DFT results

According to ωB97M-V//r2SCAN+rVV10, EtSH adsorbed on α-cristobalite SiO2(101) with 4.9 Si-CH3 per nm² (coverage 0.61 per nm², intact) (remark: not checked against measurements) has an energy of adsorption, negative when adsorption is favorable of -0.36 eV.